DFT results

Within r2SCAN, Au1 Cu2 Sb8 Y4 (space group I-42m) is found to have a bare Drude plasma energy of 4.81 eV, a minimum unscreened plasma energy over polarizations of 2.75 eV, an energy of the lowest-lying plasmon of 14.99 eV, a solar absorptance αs (opaque) of 43 %, a luminous transmittance of a 10 nm thick film of 27 % and a spectral extent of optical hyperbolicity of 0.00 eV.

Ca2Pd2Al (space group Immm) was studied in r2SCAN, where its CIE 1976 lightness equals 82, its CIELAB red-green coordinate a* equals -3, its b* value equals 10 and its C*ab equals 10.

Within r2SCAN, ScCuSn2 (space group Cmcm) is found to have an atomic volume of 21.5 Å³/atom.

Within r2SCAN+rVV10, C10H18F6N4Si (space group P21/c) is found to have a number of electrons in occupied 2p states per N atom of 3.1, a nitrogen 2p band centre (filled states only, valence band top at zero) of -5.63 eV, a number of electrons in occupied 1s states per H atom of 0.7, a hydrogen 1s band centre (filled states only, valence band top at zero) of -5.51 eV, a number of electrons in occupied 3p states per Si atom of 0.6 and a silicon 3p band centre (filled states only, valence band top at zero) of -5.07 eV.